We ran optB88-vdW//PBE0-D3(BJ) on the gas-phase reaction Ru(tmm)(CO)3 → Ru(CO)3 + tmm (tmm: trimethylenemethane) (remark: not checked against measurements; a species has a lower, rearranged form) and found that its 298 K enthalpy of reaction is 414.5 kJ/mol.

We ran ωB97M(2)//PBE0-D3(BJ) on the gas-phase reaction Nb(CH3O)5 → Nb(CH3O)3(HCHO) + CH3OH (remark: not checked against measurements) and found that its 298 K enthalpy of reaction is 157.4 kJ/mol.

We ran ωB97M-V//PBE0-D3(BJ) on the gas-phase reaction Ta(OtBu)5 → Ta(OH)(OtBu)4 + Me2C=CH2 (remark: not checked against measurements) and found that its molar enthalpy of reaction, Δ_rH_m, at 298 K is 67.0 kJ/mol, its reaction free energy at 298 K and 1 bar is 6 kJ/mol, its reaction free energy at 500 K and 1 bar is -37 kJ/mol and its reaction free energy at 700 K and 1 bar is -80 kJ/mol.

When the gas-phase reaction CoCp2 → CoCp + Cp is calculated with ωB97M(2)//PBE0-D3(BJ) (remark: not checked against measurements; far from the other functionals; a ground state's spin is unsure), the 298 K enthalpy of reaction is 456.7 kJ/mol.

When the gas-phase reaction Pt(MeCp)(CH3)3 → Pt(MeCp)(CH3) + C2H6 is calculated with rev-vdW-DF2//PBE0-D3(BJ) (remark: not checked against measurements; a ground state's spin is unsure), the 298 K enthalpy of reaction is 83.0 kJ/mol.

We ran optB88-vdW//PBE0-D3(BJ) on the gas-phase reaction ZnI2 → Zn + I2 (remark: not checked against measurements) and found that its 298 K enthalpy of reaction is 225.0 kJ/mol.

When the gas-phase reaction InH2(OMe) → InH + MeOH is calculated with r2SCAN-D4//PBE0-D3(BJ) (remark: not checked against measurements), the molar enthalpy of reaction, Δ_rH_m, at 298 K is 54.1 kJ/mol.

When the gas-phase reaction WOF4 → WOF3 + F is calculated with ωB97M-V//PBE0-D3(BJ), the 298 K enthalpy of reaction is 528.2 kJ/mol.

When gas-phase protolytic ligand exchange between MoF6 and CH3CH(CH3)OH forming Mo(CH3CH(CH3)O)F5 and HF is calculated with r2SCAN-D4//ωB97X-D3(BJ) (remark: the same calculation in ωB97M-V missed its lab check on transition metals' reaction enthalpies), the H(products) − H(reactants) at 298 K is -35.8 kJ/mol.

We ran PW6B95-D3(BJ)//ωB97X-D3(BJ) on the abstraction reaction Ga(C2H5)3 + OH → Ga(C2H4)(C2H5)2 + H2O in the gas phase and found that its H(products) − H(reactants) at 298 K is -124.4 kJ/mol.

We ran PW6B95-D3(BJ)//ωB97X-D3(BJ) on the gas-phase protolysis TiF4 + HI → TiF3I + HF (remark: the same calculation in ωB97M-V missed its lab check on transition metals' reaction enthalpies) and found that its H(products) − H(reactants) at 298 K is 38.3 kJ/mol.

When the gas-phase reaction MoOCl4 + C6H5OH → Mo(OC6H5)(OH)Cl4 (second reactant: a molecular model of a phenolic hydroxyl; surface modeled: an oxidised carbon mask, or a resist) is calculated with PBE0-D3(BJ)//ωB97X-D3(BJ) (remark: not checked against measurements), the H(products) − H(reactants) at 298 K is 19.9 kJ/mol.

We ran r2SCAN+rVV10//PBE0-D3(BJ) on the gas-phase reaction Al(N(CH3)2)2(CH3) → Al(N(CH3)2)2 + CH3 (remark: not checked against measurements) and found that its 298 K enthalpy of reaction is 324.7 kJ/mol.

We ran r2SCAN-D4//ωB97X-D3(BJ) on the gas-phase addition Mo((CH3)3CN)2(N(CH3)2)2 + H2 → MoH((CH3)3CNH)((CH3)3CN)(N(CH3)2)2 (remark: not checked against measurements) and found that its H(products) − H(reactants) at 298 K is 32.1 kJ/mol.

We ran r2SCAN-D4//PBE0-D3(BJ) on the gas-phase reaction Al(N(CH3)2)2(acac) → Al(N(CH3)2)2(CH3) + CH3C(O)CHCO (acac: acetylacetonate) (remark: not checked against measurements) and found that its 298 K enthalpy of reaction is 334.4 kJ/mol.

When the gas-phase reaction TiCp(OiPr)3 → TiCpH(OiPr)2 + Me2CO is calculated with ωB97M(2)//PBE0-D3(BJ) (remark: not checked against measurements), the molar enthalpy of reaction, Δ_rH_m, at 298 K is 179.2 kJ/mol.

We ran ωB97M(2)//PBE0-D3(BJ) on the gas-phase reaction Ta(NEtMe)5 + H2O → Ta(NEtMe)4(OH) + HNEtMe (remark: not checked against measurements) and found that its molar enthalpy of reaction, Δ_rH_m, at 298 K is -44.6 kJ/mol.

When the gas-phase reaction AlCpI2 → AlCp + I2 is calculated with ωB97M(2)//PBE0-D3(BJ) (remark: not checked against measurements), the 298 K enthalpy of reaction is 298.8 kJ/mol.

We ran r2SCAN+rVV10//PBE0-D3(BJ) on the gas-phase reaction CH3CHNH → CH3CN + H2 (remark: not checked against measurements) and found that its 298 K enthalpy of reaction is 47.1 kJ/mol.

When the formation of RuH(dmbd)Cl(CO)2 by gas-phase oxidative addition of HCl to Ru(dmbd)(CO)2 (dmbd: 2,3-dimethylbutadiene) is calculated with ωB97M-V//ωB97X-D3(BJ) (remark: this method missed its lab check on transition metals' reaction enthalpies; a species has a lower, rearranged form; the path may end in a higher isomer of the product), the H(products) − H(reactants) at 298 K is -110.9 kJ/mol, the Gibbs free energy of reaction at 100 °C and 1 bar is -52.6 kJ/mol, the Gibbs free energy of reaction at 200 °C and 1 bar is -36.9 kJ/mol, the Gibbs free energy of reaction at 300 °C and 1 bar is -21.4 kJ/mol and the Gibbs free energy of reaction at 400 °C and 1 bar is -6.0 kJ/mol.

When the gas-phase protolysis MoH2Cp2 + HCOOH → MoH2(HCOO)Cp + CpH is calculated with r2SCAN-D4//ωB97X-D3(BJ) (remark: the same calculation in ωB97M-V missed its lab check on transition metals' reaction enthalpies; a ground state's spin is unsure), the H(products) − H(reactants) at 298 K is 135.0 kJ/mol.

We ran CCSD(T)//ωB97X-D3(BJ) on the gas-phase formation of SiH2Cl2 and AlH2Cl from SiHCl3 and AlH3 via ligand exchange (remark: not checked against measurements) and found that its H(products) − H(reactants) at 298 K is -71.9 kJ/mol.

When the gas-phase formation of MoHCl3 and SiH3SiH2Cl from MoCl4 and Si2H6 via ligand exchange is calculated with PBE0-D3(BJ)//ωB97X-D3(BJ) (remark: not checked against measurements), the H(products) − H(reactants) at 298 K is 21.9 kJ/mol.

When the gas-phase reaction GeH3(NHMe) → GeH2 + MeNH2 is calculated with ωB97M-V//PBE0-D3(BJ) (remark: not checked against measurements), the molar enthalpy of reaction, Δ_rH_m, at 298 K is 140.4 kJ/mol, the reaction free energy at 298 K and 1 bar is 97 kJ/mol, the reaction free energy at 500 K and 1 bar is 67 kJ/mol and the reaction free energy at 700 K and 1 bar is 39 kJ/mol.

We ran PBE0-D3(BJ)//ωB97X-D3(BJ) on the gas-phase protolysis Rh(acac)3 + HI → Rh(acac)2I + Hacac (Hacac: acetylacetone (enol), acac: acetylacetonate) (remark: the same calculation in ωB97M-V missed its lab check on transition metals' reaction enthalpies) and found that its H(products) − H(reactants) at 298 K is 17.5 kJ/mol.

We ran PW6B95-D3(BJ)//ωB97X-D3(BJ) on the gas-phase reaction SiCl(CH3)3 + Si(OH)2(OSiH3)2 → Si(CH3)3(OSi(OH)(OSiH3)2) + HCl (second reactant: a molecular model of a geminal silanol; surface modeled: silica) (remark: not checked against measurements) and found that its H(products) − H(reactants) at 298 K is -19.2 kJ/mol.

When the gas-phase reaction Mo(O)HBr2 → MoOBr + HBr is calculated with ωB97M(2)//PBE0-D3(BJ) (remark: not checked against measurements), the molar enthalpy of reaction, Δ_rH_m, at 298 K is 258.3 kJ/mol.

When the gas-phase oxidative addition Ru(CH3)Cp(CO) + SiH2Cl2 → Ru(SiH2Cl)(CH3)CpCl(CO) is calculated with PW6B95-D3(BJ)//ωB97X-D3(BJ) (remark: the same calculation in ωB97M-V missed its lab check on transition metals' reaction enthalpies; the bond is only partly broken in the product), the H(products) − H(reactants) at 298 K is -97.5 kJ/mol.

We ran r2SCAN-D4//ωB97X-D3(BJ) on the gas-phase protolysis Al(CH3)2Cl + HCOOH → Al(HCOO)(CH3)Cl + CH4 and found that its H(products) − H(reactants) at 298 K is -208.1 kJ/mol.

When the gas-phase reaction Al(N(CH3)2)Cl2 → AlCl2 + N(CH3)2 is calculated with CCSD(T)//PBE0-D3(BJ) (remark: not checked against measurements), the 298 K enthalpy of reaction is 395.9 kJ/mol.

When the gas-phase reaction Ge2H6 + NH3 → GeH3(NH2) + GeH4 is calculated with ωB97M-V//PBE0-D3(BJ) (remark: not checked against measurements), the molar enthalpy of reaction, Δ_rH_m, at 298 K is 32.4 kJ/mol, the reaction free energy at 298 K and 1 bar is 32 kJ/mol, the reaction free energy at 500 K and 1 bar is 32 kJ/mol and the reaction free energy at 700 K and 1 bar is 32 kJ/mol.

We ran ωB97M-V//PBE0-D3(BJ) on the gas-phase reaction P(NEtMe)3 + NH3 → P(NH2)(NEtMe)2 + HNEtMe (remark: not checked against measurements) and found that its molar enthalpy of reaction, Δ_rH_m, at 298 K is 8.8 kJ/mol, its reaction free energy at 298 K and 1 bar is -1 kJ/mol, its reaction free energy at 500 K and 1 bar is -10 kJ/mol and its reaction free energy at 700 K and 1 bar is -19 kJ/mol.